Crystal, Space group, Method, Remark, Energy of mixing from TiCu3 and AlCu3 in the Pmmn structure [meV/atom]
TiAl₃Cu₁₂, Fmm2, SOGGA, doubtful: it includes the strain energy of another functional's geometry, 8.147